Simulation summary

With hybrid DFT (HSE06), we obtain for an O vacancy with added N near the interface of amorphous SiO2 on amorphous InGaZnO4 (0.3 Å into the amorphous SiO2 from interface 1) (remark: one site in one model) a net spin moment (charge state +2) of 1 μB, a length of the N atom's shortest bond, to O (charge state +2) of 1.306 Å, an intrinsic atomic orbital (IAO) charge of the N atom (charge state +2) of -0.50 e and a largest Hirshfeld spin of one atom, on O (charge state +2) of 0.46 μB. With r2SCAN+rVV10, we obtain for the reaction O-H* + HfCp(NMe2)3 → O-Hf(C5H5)(NMe2)2* + HNMe2 (HfCp(NMe2)3 = (cyclopentadienyl)tris(dimethylamido)hafnium) at a full inhibitor layer of 2,2,6,6-tetramethyl-3,5-heptanedione (enol) (bound by Hthd + OH* → C11H19O2* + H2O; 1.7 per nm²) on amorphous HfO₂ with 6.7 OH/nm² (in-plane cell area 1.19 nm²) (remark: not checked against measurements; from a constrained structure, not a true saddle; one patch of a glass that a learned potential made) a transition-state energy (relative to the separated reactants) of 3.64 eV, an activation barrier (from the adsorbed state) of 4.41 eV and a shift of the transition-state energy by the inhibitor (inhibited less uninhibited surface, each at its best site) of 5.37 eV. Calculations on a single Ru adatom on Au(100) with transition-state theory on r2SCAN+rVV10 (remark: this method missed its lab check on barriers; the adatom is metastable, as it's lower once it enters or rearranges the surface; the prefactor is assumed, and may be tenfold off) yield a rate per path of exchange with a surface atom (25 °C) of 1.3e+08 s⁻¹, a rate per path of exchange with a surface atom (100 °C) of 1e+09 s⁻¹, a rate per path of exchange with a surface atom (250 °C) of 1.2e+10 s⁻¹ and a rate per path of exchange with a surface atom (400 °C) of 4.4e+10 s⁻¹. With PBEsol + Boltzmann transport with a constant mean free path, we obtain for LuNi₂Ge₂ in I4/mmm, No. 139 (cell and coordinates from the r²SCAN meta-GGA) (remark: not checked against measurements) a transverse orbital magnetoresistance Δρ/ρ (averaged over three axes, with field times mean free path at 100 T nm) of 0.96 %, a transverse orbital magnetoresistance Δρ/ρ (averaged over three axes, with field times mean free path at 1000 T nm) of 22 %, a longitudinal orbital magnetoresistance Δρ/ρ (averaged over three axes, with field times mean free path at 100 T nm) of 0.49 % and a longitudinal orbital magnetoresistance Δρ/ρ (averaged over three axes, with field times mean free path at 1000 T nm) of 11 %. Calculations on a Zn atom (bonded to 4 O; 2.42 Å from the defect) at interstitial H (charge +1; as a hydroxyl; nearest metals Zn at 2.3 Å, Zn at 2.4 Å, Zn at 2.4 Å, In at 2.5 Å and Zn at 2.6 Å) in amorphous oxide with a metal composition of In:Ga:Zn = 1:1:4 with LAK on r2SCAN geometries (remark: such values missed their lab check; a learned potential made the glass; includes a lasting rearrangement of the glass) yield a quadrupole coupling C_Q of ⁶⁷Zn of 11.3 MHz. With RPBE//rev-vdW-DF2, we obtain for the reaction SiN(CH3)2* → N(CH3)2* + Si* on Ni/Si-terminated NiSi(111) (remark: not checked against measurements) a reaction energy (each species adsorbed separately) of -0.48 eV. Calculations on an In atom (bonded to 5 O and 1 H; to 5 O without the defect; 1.87 Å from the defect) at interstitial H (charge -1; as H on metal; nearest metals Zn at 1.8 Å, In at 1.9 Å, Zn at 3.0 Å, Zn at 3.1 Å and In at 3.2 Å) in amorphous oxide with a metal composition of In:Ga:Zn = 4:2:3 with LAK on r2SCAN geometries (remark: such values missed their lab check, which had only other elements; a learned potential made the glass; usually not the lowest form at this charge) yield a quadrupole coupling C_Q of ¹¹⁵In of 111 MHz. Calculations on an In atom (neighbours O at 2.10, 2.17, 2.20, 2.20 and 2.48 Å; nearest metal Ga at 2.93 Å; 1.89 Å from the defect) at an O vacancy (charge +1; the missing O was bonded to 2 In and 1 Ga; nearest metals Ga at 1.7 Å, In at 1.9 Å, In at 2.4 Å, Zn at 3.2 Å and Zn at 3.3 Å) in amorphous InGaZnO₄ generated with a cooling rate of 3 K/ps with LAK on r2SCAN geometries (remark: a learned potential made the glass; this form is never the stable one in HSE06) yield a net s spin on the atom (in its PAW sphere) of 0.034 electrons, a net p spin on the atom (in its PAW sphere) of 0.049 electrons and a net d spin on the atom (in its PAW sphere) of 0.015 electrons. With rev-vdW-DF2, we obtain for the iridium (111) surface with adsorbed CH₂CHCHCH₂ (slab cell with a surface area of 1.03 nm²) (remark: a forced packing, past saturation) a work function (4.8 per nm²) of 4.16 eV and a mean Bader charge per adsorbate (4.8 per nm²) of -0.31 e. Calculations on a substitutional Al impurity at the Si site in silicon carbodiimide nitride in Aea2, No. 41 with DFT (r2SCAN) yield a distance from the Al atom to its nearest neighbour, N (charge 0) of 1.81 Å, a displacement of the Al atom from the lattice site (charge 0) of 0.03 Å, a distance from the Al atom to its nearest neighbour, N (charge -1) of 1.81 Å and a displacement of the Al atom from the lattice site (charge -1) of 0.06 Å. With rev-vdW-DF2, we obtain for the reaction (EtCp)* → cyclo[C(CHCH3)CHCHCHCH]* + H* on Al/Co-terminated CoAl(110) (remark: not checked against measurements) a reaction energy (each species adsorbed separately) of -0.46 eV. With harmonic transition-state theory on RPBE//rev-vdW-DF2, we obtain for conversion of the ring species cyclo[C(CHC)CH(O)CHCHCHCH]* to cyclo[C(CHC)CH(O)CHCCHCH]* with release of H* onto Ru(10-11) a log10 of the forward rate constant in s⁻¹ (200 °C) of 7.8, a log10 of the forward rate constant in s⁻¹ (300 °C) of 8.7, a log10 of the forward rate constant in s⁻¹ (400 °C) of 9.4 and a log10 of the backward rate constant in s⁻¹ (300 °C, per site at unit coverages) of 7.1. With transition-state theory on HSE06-D3(BJ)//r2SCAN+rVV10 with a ωB97M-V cluster correction, we obtain for the etch step (*O)3SiCl + HF(g) + HF(g) → (*O)3SiF + HCl(g) + HF(g) (HF replacing Cl, with a second HF as the proton's relay) on Cl-terminated α-cristobalite SiO₂(101) (4.9 Cl nm⁻²) (A_cell = 1.63 nm²) (remark: r2SCAN+rVV10 missed its lab check on barriers) a log10 of the rate constant of crossing the barrier in s⁻¹ (from the adsorbed state, 25 °C) of -7.9, a log10 of the rate constant of crossing the barrier in s⁻¹ (from the adsorbed state, 250 °C) of 0.2 and a log10 of the rate constant of crossing the barrier in s⁻¹ (from the adsorbed state, 600 °C) of 4.3. Calculations on the reaction O-H* + GaEt3 → O-GaEt2* + C2H6 (first ligand exchange) on hydroxylated β-Ga₂O₃(010) with 5.8 terminal and 5.8 bridging OH/nm² (in-plane supercell area 1.37 nm²) with r2SCAN+rVV10 yield a length of the new Ga-O bond in the product of 1.92 Å. Calculations on neutral Si–O bond hydrolysis in Si(OH)₃–OSi(OH)₃ (SiO₂ cluster model) in water (model with 3 extra explicit waters, reacting associatively in pure water) with ωB97M-V/SMD//B3LYP-D4 (remark: this method missed its lab check) yield a Gibbs energy barrier at 25 °C (largest rise from the reactants or any minimum reached first) of 82.0 kJ/mol and a log10 of the Eyring rate per bond in s⁻¹ (25 °C, in pure water) of -1.6. With ωB97X-D3(BJ), we obtain for the transition state of the gas-phase reaction Hf(CH3O)(MeCp)2(CH3) + C6H5OH → Hf(OC6H5)(MeCp)2(CH3) + CH3OH (singlet path; second reactant: a molecular model of a phenolic hydroxyl; surface modeled: an oxidised carbon mask, or a resist) a magnitude of the imaginary frequency of 593 cm-1 and a total Hirshfeld charge on the first reactant's atoms of 0.09 e. Calculations on a single gas-phase pair of neutral Al atoms (lowest-lying state found, measured from the free-atom dissociation limit) with scalar-relativistic MP2 (remark: not checked against measurements) yield an interaction energy (0.35 Å apart) of 1117.3 eV, an interaction energy (0.4 Å apart) of 816.4 eV, an interaction energy (0.45 Å apart) of 624.0 eV, an interaction energy (0.5 Å apart) of 495.1 eV, an interaction energy (0.6 Å apart) of 291.2 eV and an interaction energy (0.7 Å apart) of 171.1 eV. With DFT (r2SCAN), we obtain for an interstitial O2 molecule in amorphous In-Zn oxide (In:Zn = 2:1) (at a site beside a void where it rests at charge 0 as a triplet O2 molecule, with O bonded to no metal, and O bonded to no metal) (remark: a learned potential made the glass; not checked against measurements, and a related check on crystals missed; one site in one model) a transition level below conduction band (0/-2) of 0.31 eV, a transition level below conduction band (0/-1) of 0.50 eV and a transition level below conduction band (-1/-2) of 0.12 eV. With r2SCAN with semicore states, we obtain for an O atom (bonded to 2 In and 1 Ga at 1.83 to 2.19 Å) in amorphous In-Ga-O with In:Ga = 3:1 (defect-free, melt-quenched sample 1) (remark: such values missed their lab check; a learned potential made the glass) a quadrupole coupling C_Q of ¹⁷O of 4.88 MHz. With a collision-limit estimate on ωB97M-V//PBE0-D3(BJ), we obtain for the gas-phase reaction S(OtBu)2 → S(OtBu) + OtBu (remark: not checked against measurements) a log10 of an upper bound on the high-pressure rate constant in s⁻¹ (200 °C) of -9.5, a log10 of an upper bound on the high-pressure rate constant in s⁻¹ (300 °C) of -4.2 and a log10 of an upper bound on the high-pressure rate constant in s⁻¹ (400 °C) of -0.5. Calculations on the reaction C (second layer) + Si (top layer) → C (top layer) + Si (second layer) (direct exchange between the top two layers; the two bonded atoms swap places directly, with no adatom or vacancy to help) on hydrogen-covered silicon (001)-2×1 surface with its in-plane lattice parameter changed by +1.5% (in-plane supercell area 2.44 nm²) with rev-vdW-DF2//r2SCAN+rVV10 (remark: not checked against measurements) yield an activation barrier of 2.95 eV and a reverse barrier of 3.44 eV. With transition-state theory on r2SCAN+rVV10 with RPBE's prefactor, we obtain for a lone Mo adatom on the Ta-alloyed Co(0001) surface, with Ta in 25% of top-layer sites (remark: not checked against measurements; the added element's arrangement is assumed) a rate per path of hopping in the easiest direction (25 °C) of 0.00077 s⁻¹, a rate per path of hopping in the easiest direction (100 °C) of 1.2 s⁻¹, a rate per path of hopping in the easiest direction (250 °C) of 5500 s⁻¹ and a rate per path of hopping in the easiest direction (400 °C) of 580000 s⁻¹. Calculations on gaseous GeMe3(dmae)⁺ (doublet, cation of: (2-dimethylaminoethoxy)trimethylgermane) with ωB97X-D3(BJ) yield a zero-point energy of 6.929 eV. With ωB97M-V//ωB97X-D3(BJ), we obtain for the gas-phase dissociative ionization e⁻ + Ru(EtCp)Me(CO)2 → Ru(EtCp)(CO)2⁺ (rearranged) + CH3 + 2 e⁻ (remark: not checked against measurements) a thermochemical threshold energy at 0 K of 8.88 eV.